Compound, Symmetry, Method, Remark, Total magnetic moment per atom [Bohr magnetons per atom]
Cs3MnBr5, Cmcm, r²SCAN, -, 0.00
KYCdO3, Cmcm, r2SCAN+rVV10, -, 0.00
NiMn2O6, P-31m, GGA-PBE, -, 0.00
PtSnBr8, P2, vdW-DF-cx, -, 0.00
Ra2HgWO6, Fm-3m, r2SCANh, -, 0.00
RbBeAuS2, Cmme, HSEsol, -, 0.00
Ra3TiS5, I4/mcm, r2SCAN+rVV10, -, 0.00
MgIr, Pm-3m, r²SCAN, -, 0.00
AgAlP2Se6, P-31c, r2SCAN+rVV10, -, 0.00
YOBr, I4/mmm, r2SCAN+D4, -, 0.00
Ti7Cl16, Pnnm, r2SCAN+rVV10, the magnetic order is undecided, 0.00
LiAg3SeS, P-6m2, r²SCAN, -, 0.00